alpha-cadmium(II) sulfate in #31
functional: AM05
calculated lowest direct bandgap: 3.50 eV

dipotassium peroxide in #64
functional: BEEF-vdW
formation energy per atom: -1.1 eV atom⁻¹
expt.: formation enthalpy -494.1 kJ/mol (298.15 K)

CsBa<sub>2</sub>SnS<sub>4</sub>Cl in #14
functional: PBE0
calculated lowest direct bandgap: 4.49 eV

α-pentatantalum trisilicide
functional: B3LYP
lattice parameter a: 6.570 Å
unit cell dimension c: 12.000 Å
expt.: a = 9.88 Å (T1, tetragonal)